First-principles data

According to r2SCAN, cesium strontium chloride [Cmcm, no. 63] has a calculated E_gap of 6.03 eV.
According to HSE06, Cs3Sr2CaBi3 [Pmmn, no. 59] has a calculated E_gap of 1.51 eV.
According to r2SCAN, ordered FeSe0.5S1.5 [R-3, no. 148] has a calculated E_gap of 0.73 eV.
At the HSE06 level, orthorhombic perovskite zinc metagermanate shows a calculated E_gap of 3.97 eV.